Crystal & Space group & Case & Theory & Result \\
\hline
HgCd$_{2}$ & I4/mmm, #139 & relaxed using the r2SCAN functional & DFT (PBEsol) & G/A (ballistic) across (001) 0.701 ×10¹⁵ S/m²; G/A (ballistic) across (100) 0.678 ×10¹⁵ S/m²; G/A (ballistic) across (110) 0.688 ×10¹⁵ S/m²; G/A (ballistic) across (101) 0.706 ×10¹⁵ S/m²; G/A (ballistic) across (111) 0.707 ×10¹⁵ S/m² \\
Y$_{2}$Ru$_{3}$Ge$_{5}$ & Ibam, #72 & r2SCAN cell and atomic positions, with b > a > c & LAK & G/A (ballistic) across (001) 0.118 ×10¹⁵ S/m²; G/A (ballistic) across (100) 0.0797 ×10¹⁵ S/m²; G/A (ballistic) across (010) 0.0452 ×10¹⁵ S/m²; G/A (ballistic) across (110) 0.0710 ×10¹⁵ S/m²; G/A (ballistic) across (101) 0.114 ×10¹⁵ S/m²; G/A (ballistic) across (011) 0.109 ×10¹⁵ S/m² \\
post-perovskite NaIrO$_{3}$ & - & r2SCAN-optimized geometry with lattice parameters a < c < b & LAK & G/A (ballistic) across (001) 0.438 ×10¹⁵ S/m²; G/A (ballistic) across (100) 0.664 ×10¹⁵ S/m²; G/A (ballistic) across (010) 0.0440 ×10¹⁵ S/m²; G/A (ballistic) across (110) 0.636 ×10¹⁵ S/m²; G/A (ballistic) across (101) 0.678 ×10¹⁵ S/m²; G/A (ballistic) across (011) 0.361 ×10¹⁵ S/m² \\
Sr$_{2}$Pd$_{3}$P$_{3}$ & Immm, #71 & relaxed using the r2SCAN functional, a the shortest axis and c the longest & LAK & G/A (ballistic) across (001) 0.151 ×10¹⁵ S/m²; G/A (ballistic) across (100) 0.308 ×10¹⁵ S/m²; G/A (ballistic) across (010) 0.289 ×10¹⁵ S/m²; G/A (ballistic) across (110) 0.326 ×10¹⁵ S/m²; G/A (ballistic) across (101) 0.308 ×10¹⁵ S/m²; G/A (ballistic) across (011) 0.287 ×10¹⁵ S/m² \\